NdPdBi(110) with an Al(110) overlayer was studied in r²SCAN+rVV10 with HSE06 band edges (remark: this method failed a lab check: a barrier's change between two metals on one substrate; 4f levels left out), where its φBn equals 0.316 eV and its φBp equals -0.103 eV.